{"compound": "gas-phase dissociation GaMe2(AsH3) → GaMe(AsH3) + CH3", "method": "PBE0-D3(BJ)//ωB97X-D3(BJ)", "remark": "not checked against measurements", "bond dissociation energy (BDE) at 0 K [eV]": 1.59}